Simulation summary

- α-cristobalite SiO2(101) slab with 4.9 single Si–OH groups per square nanometer of surface, reaction O-Si(NMe2)3* + NH3 → O-Si(NH2)(NMe2)2* + HNMe2 (co-reactant's ligand exchange; following O-H* + Si(NMe2)4 → O-Si(NMe2)3* + HNMe2; the grafted Si is bonded to one O of the surface), 1.63 nm² cell: r2SCAN+rVV10 (remark: not checked against measurements) adsorption energy before reaction (negative if bound) -0.69 eV, reaction energy (from the separated reactants to the separated products) -0.04 eV, reaction energy (from the separated reactants to the separated products, at the best site found) -0.15 eV, reaction energy (from the separated reactants to the adsorbed products, before desorption) -0.61 eV, desorption energy of the gaseous product 0.57 eV